Calculations on NbTiC (P4/nmm, no. 129) with DFT-r2SCAN yield a formation enthalpy of -0.58 eV/atom.
With ωB97X, we obtain for Mg2Hg4Se5S (Cm, no. 8) (remark: doubtful: it includes the strain energy of another functional's geometry) a ΔE_mix vs. Cmc21 MgHg2S3 and Cmc21 MgHg2Se3 of -4.132 meV per atom.
Calculations on LuScAs2O8 (I-4m2, no. 119) ([001]–[100] shear strain: +1.5%) with DFT-r2SCAN yield a static dielectric constant of 11.6.
Calculations on Ag2CuAl9 (P-3m1) with HSE12s yield a volume of 16.3 Å3/atom.
With r2SCAN+rVV10, we obtain for In2BiSbS2 (Cm, no. 8) a hole effective mass (harmonic mean over directions) of 0.540 m₀.
Calculations on TiRh5 (Cmmm, no. 65) with DFT-PBEsol yield a formation enthalpy of -0.41 eV/atom.
Calculations on Al7NAs6 (R3, no. 146) with GFN1-xTB (tight binding) yield a volume of 19.8 Å3/atom.
With PET-OMAD-S (machine-learned potential), we obtain for LaInS2 (R-3m, no. 166) a formation enthalpy of -1.34 eV/atom.
Calculations on ZrGe4SiN8 (R3m) with DFT-r2SCAN (remark: without LO-TO splitting) yield a highest optical phonon frequency at Γ of 889 cm⁻¹.
Calculations on NiP2 (P21/c, no. 14) with DFT-r2SCAN yield a density of states within about 0.4 eV of the Fermi energy of 0.206 states/eV per atom, a Voigt–Reuss–Hill shear modulus of 81.65 GPa, a polycrystalline Young's modulus (Hill) of 202.8 GPa, an energy relative to the pyrite phase of 90.96 meV per atom, a Poisson's ratio νH in the Hill approximation of 0.242 and a longitudinal wave speed cL in a polycrystal of 7.080 km s⁻¹.
Calculations on PbCdSSe (R3m, no. 160) with DFT-r2SCAN yield a volume of 24.7 Å3/atom.
Calculations on B2NP (P-4m2) (-1.5% biaxial strain in the (110) plane) with DFT-r2SCAN yield a lowest ω_opt(Γ) (< 0 if imaginary) of 271.0 cm⁻¹.
With DFT (LDA), we obtain for Cu5In (C2/m) (+3% biaxial strain in the (001) plane, other dimensions held) a density of states within about 0.2 eV of the Fermi energy of 0.300 states/eV per atom, an energy relative to the unstrained structure of 25.18 meV per atom and a mean biaxial stress (tension positive) of 9.811 GPa.
With DFT-HSE06, we obtain for W3VCN (Imm2, no. 44) (+3% biaxial strain parallel to (010), zero out-of-plane strain) a density of states within about 0.2 eV of the Fermi energy of 0.268 states/eV per atom, an energy relative to the unstrained structure of 51.34 meV per atom and a mean biaxial stress (tension positive) of 21.86 GPa.
With r2SCAN+rVV10, we obtain for K2LaRuO6 (Fm-3m, no. 225) a density of states within about 0.2 eV of the Fermi energy of 0.479 states/eV per atom.
Calculations on LiHfRhPb (F-43m, no. 216) with PBEsol+DMFT yield a highest long-lived on-site d-electron moment in the paramagnetic (PM) phase of 0.000 μB and a largest instantaneous d-shell moment m_inst of 1.183 μB.
Calculations on MgInBr2Cl (P4/mmm, no. 123) (uniaxial [110] strain of +3%, laterally clamped) with DFT-PBEsol yield a lowest ω_opt(Γ) (< 0 if imaginary) of -35.28 cm⁻¹.
With PET-OMat-S (machine-learned potential), we obtain for Ta5Mo2 (R-3m) (remark: without LO-TO splitting) a highest optical phonon frequency at Γ of 210 cm⁻¹.
Calculations on B4Se4Cl3F (Amm2) with r2SCAN+D4 yield a formation enthalpy of -0.76 eV/atom.
Calculations on LiRuO3 (P21/m) with MACE-MPA-0 (machine-learned potential) (remark: doubtful: it relaxed to a cell whose proportions differ from the given one's by over 8%; without LO-TO splitting) yield a highest optical phonon frequency at Γ of 733 cm⁻¹.
Calculations on Ga3AlN2P2 (Cm, no. 8) with DFT-PBEsol (remark: doubtful: the gap is so narrow that the bands may be crossed or inverted) yield a computed direct band gap of 0.197 eV.
Calculations on B2 TiCo (biaxially strained by +1% in the (110) plane) with PET-OMat-S (machine-learned potential) (remark: without LO-TO splitting) yield a highest optical phonon frequency at Γ of 220 cm⁻¹.
With DFT-r2SCAN, we obtain for Zn2Ga2O5 (R3m) a computed energy band gap of 1.73 eV.
With r2SCAN+D3(BJ), we obtain for Hf2TaWS4Se4 (C2/m, no. 12) a formation enthalpy of -1.19 eV/atom.